First-principles data

Q: What does r²SCAN give for an I dopant on a Se site (I_Se) (next to 3 W) in S2Se2TaW (P3m1) (sublattice concentration 1/8) (remark: doubtful: it includes the strain energy of another functional's geometry)?
A: The substitutional energy is 1.58 eV.

Task: estimate the LDA+U result for a (110)-oriented surface of anatase titanium dioxide (4.0 Å thick layer).
Answer: electron affinity 3.85 eV
In experiments on TiO2 (anatase, I41/amd), the electron affinity is 4.1 eV (conduction band minimum relative to vacuum).

Q: What does PET-OMat-S+D3(BJ) (machine-learned potential) give for a sheet of Sb2SeTe2 (R-3m) (thickness of 2 layers)?
A: The energy of cleavage is 0.39 J/m².

Q: What does LDA (VWN) give for a (0001)-oriented surface of α-titanium (16.2 Å thick layer)?
A: The mean density of states in a window of roughly ±0.2 eV centred on EF is 1.460 states/eV per atom.

Q: What does PBEsol give for a (100)-oriented surface of BrClTi (P4/nmm) (11.5 Å thick layer)?
A: The IP is 4.37 eV.

Q: What does RPBE give for the (010) surface of In3P2As (Imm2) (19.2 Å film)?
A: The electron affinity is 4.30 eV.

Q: What does PBE give for a Hf dopant on a Ta site (Hf_Ta) in ferroelectric lithium tantalate (R3c) (Hf doping level: 12.5%)?
A: The a is 5.206 Å, the lattice parameter c is 14.00 Å, the average distance from the dopant site to its 6 nearest neighbors is 2.076 Å and the relative change in volume per atom is 1.049 %.

Task: estimate the PBE result for the neutral Ta self-interstitial (Ta_i) in M'-yttrium tantalate (P2/c) (supercell of 24 atoms).
Answer: largest displacement of a host atom 0.290 Å

Task: estimate the PBEsol result for the (110) surface of fluorite-type PtAl2 (Fm-3m) (10.4 Å film).
Answer: WF 4.60 eV

Q: What does r2SCAN+rVV10 give for Ti2SiGe (C2/m) (remark: doubtful: it includes the strain energy of another functional's geometry)?
A: The formation enthalpy is -0.52 eV/atom.

Q: What does r2SCANh give for In5GaAs6 (indium gallium arsenide) (Cm)?
A: The computed bandgap energy is 0.54 eV.

Q: What does r²SCAN give for CeHfO4 (P4/mmm) (remark: doubtful: the cell and its end members may not have kept one structure)?
A: The ΔE_mix vs. Fm-3m CeO2 and Fm-3m HfO2 is 66.65 meV atom⁻¹.